According to HSE06 on r2SCAN+rVV10 geometries, centrosymmetric orthorhombic (Pbcn) Hf0.5Zr0.5O2 with Sc dopants on 6.25% of the metal sites and dopant-compensating vacancies on 1.56% of the O sites (0 GPa, Hf15Zr15Sc2O63 quasirandom supercell, single configuration) (remark: not checked against measurements) has a shift of the highest occupied level from its position in the polar Pca2_1 phase, using anion alignment of -0.37 eV and a lowest unoccupied level relative to that of the polar Pca21 phase, aligned at the anions of -0.04 eV. According to RPBE//rev-vdW-DF2, CH2C(O)CC(CH)O adsorbed on Ir(211) (remark: the same calculation in rev-vdW-DF2 missed its lab check) has a formation energy (gas-phase references: CH4, H2O, H2) of 7.49 eV. At the LAK level, a stack of orthorhombic Hf0.5Zr0.5O2 between TiN(111) electrodes with 5.6 more O per nm² (interface-2) (remark: one small model of the interface; the same calculation in HSE06 failed its lab check on electron barriers) shows an EF − E_VBM of the oxide of 3.83 eV. At the DD-PBE0 level, substitutional N at the O site in low-density amorphous InGaZnO4 (ρ = 4.75 g/cm³) (on the O site with neighbors Ga (1.84 Å), Ga (2.02 Å), In (2.25 Å) and Zn (2.35 Å) in the pristine host) (remark: a learned potential made the glass; not checked against measurements, and a related check on crystals missed; a single hole may be bound too weakly; one site in one model) shows a (+1/0) defect level below the bottom of the conduction band of 1.51 eV, a (0/-1) defect level below the bottom of the conduction band of 1.53 eV, a (+1/0) defect level above the top of the valence band of 2.59 eV and a (0/-1) defect level above the top of the valence band of 2.57 eV. At the r2SCAN with HSE06 band edges level, W on Zr's site in HfZrO4 in Cmmm (remark: spin-orbit coupling matters here, and is left out; less sure for a partly filled d or f shell; the host's gap may be too narrow) shows a (+2/+1) defect level above the top of the valence band of 3.05 eV, a (+2/+1) defect level below the bottom of the conduction band of 2.25 eV, a (+1/0) defect level above the top of the valence band of 3.55 eV, a (+1/0) defect level below the bottom of the conduction band of 1.75 eV, a (0/-1) defect level above the top of the valence band of 4.00 eV and a (0/-1) defect level below the bottom of the conduction band of 1.30 eV. According to CCSD(T)//ωB97X-D3(BJ), the electron-induced heterolytic cleavage InHCl2 → InCl2⁺ + H⁻ in the gas phase (remark: not checked against measurements) has a thermochemical threshold at 0 K of 10.28 eV. According to harmonic transition-state theory on rev-vdW-DF2, the reaction of surface-bound MoNF4 with one hydrogen adatom that leaves MoNF3 and HF adsorbed on the Mo/N-terminated (001) face of beta-phase Mo2N (remark: this method missed its lab check on barriers) has a log10 of the forward rate coefficient in s⁻¹ per surface site at 200 °C, for unit coverages of the reactants of -2.7, a log10 of the forward rate coefficient in s⁻¹ per surface site at 300 °C, for unit coverages of the reactants of 0.2, a log10 of the forward rate coefficient in s⁻¹ per surface site at 400 °C, for unit coverages of the reactants of 2.2 and a base-10 logarithm of the per-site reverse rate constant in s⁻¹ at 300 °C and unit coverages of 7.9. According to transition-state theory on ωB97M-V//PBE0-D3(BJ), the gas-phase reaction As(OiPr)3 → As(OH)(OiPr)2 + propene (remark: not checked against measurements) has a log10 of the HPL rate constant k∞ in s⁻¹ at 200 °C of -13.2, a log10 of the HPL rate constant k∞ in s⁻¹ at 300 °C of -8.4 and a log10 of the HPL rate constant k∞ in s⁻¹ at 400 °C of -5.1. According to harmonic transition-state theory on rev-vdW-DF2, the reaction PH* → H* + P* on Ni/Si-terminated NiSi(010) (axes b < a < c) (remark: this method missed its lab check on barriers) has a log10 of the forward rate coefficient in s⁻¹ at 200 °C of 12.2, a log10 of the forward rate coefficient in s⁻¹ at 300 °C of 12.3, a log10 of the forward rate coefficient in s⁻¹ at 400 °C of 12.5 and a base-10 logarithm of the per-site reverse rate constant in s⁻¹ at 300 °C and unit coverages of 8.2. At the LAK on r2SCAN geometries level, an O atom (bonded to 1 In, 1 Ga and 2 Zn; 3.55 Å from the defect) at interstitial H (charge -1; as a hydroxyl; nearest metals Ga at 2.5 Å, Ga at 2.6 Å, Zn at 2.7 Å, Zn at 2.7 Å and Zn at 3.0 Å) in a-In–Ga–Zn–O with cation ratio In:Ga:Zn = 2:1:2 (remark: such values missed their lab check; a learned potential made the glass; it may ionize in a larger cell; metals trap two of the electrons, and in HSE06 such forms are almost never as stable as charge +1; includes a lasting rearrangement of the glass; the sign means little, as η is near 1) shows a ¹⁷O quadrupole coupling constant (C_Q) of -1.95 MHz. At the r2SCAN+rVV10 level, a vacuum-separated HfO2 (010) slab containing 8 cation planes and constructed from the antipolar orthorhombic structure (space group Pbca) (Miller indices referred to a 10.0 × 5.2 × 5.0 Å cell, clean surface) (remark: not checked against measurements) shows a surface energy per unit area (mean of both faces) of 2.2 J m⁻², a relative energy ΔE referenced to monoclinic P21/c bulk of 461.6 meV per cation, a parent-crystal ΔE vs. bulk monoclinic (P21/c) of 24.0 meV per cation and an abs(E_vac(top face) − E_vac(bottom face)) of 0.00 eV. According to r2SCAN with semicore states, an O atom (bonded to 1 In and 3 Ga at 1.95 to 2.19 Å) in amorphous In-Ga mixed oxide with a molar In-to-Ga ratio of 1:5 (no defects, quench #1) (remark: such values missed their lab check; a learned potential made the glass) has a ¹⁷O quadrupole coupling constant (C_Q) of 1.90 MHz. According to HSE06 hybrid DFT, Mn substituting for Si (Mn_{Si}) in beta-Si3N4 (charge -2, spin 5/2, about Cs symmetry, nucleus: Si with 4 N at 1.65 to 1.76 Å, 3.13 Å from the atom with the most spin, mean of 2 alike) (remark: the isotropic part lacks core polarization) has a ²⁹Si HFC Axx (principal value of smallest magnitude) of -2.93 MHz, a median-magnitude eigenvalue of A(²⁹Si) of -3.34 MHz and a ²⁹Si principal hyperfine coupling constant of largest magnitude of -4.57 MHz. At the scalar-relativistic PBE0 level, the yttrium–zirconium neutral-atom pair in isolation (zero of energy at infinitely separated atoms, lowest electronic state obtained) (remark: not checked against measurements) shows an interaction energy at a separation of 2.2 Å of -1.424 eV and an interaction energy at a separation of 2.4 Å of -1.689 eV. According to transition-state theory on optB88-vdW//r2SCAN+rVV10, HfCl4 adsorbed on a full inhibitor layer of (dimethylamino)dimethyl(octyl)silane (bound by SiMe2(nOct)(NMe2) → SiC11H26N* + CH3*; 1.3 per nm²), less one molecule per cell, on clean (110) facet of W (lateral cell area 1.48 nm², under 10 Pa of gas) (remark: not checked against measurements; with estimated vibrations) has a log₁₀ of the equilibrium fractional surface coverage of the undissociated molecule at 250 °C, reactions excluded of 0.0. According to HSE06 at r2SCAN's lattice, C on Si's site next to interstitial Cu in α-quartz SiO2 in P3221 (charge +1, C2 symmetry) (remark: the structure may be metastable in r2SCAN) has a ⟨d(C–O)⟩ over 2 O neighbors of the defect C of 1.353 Å.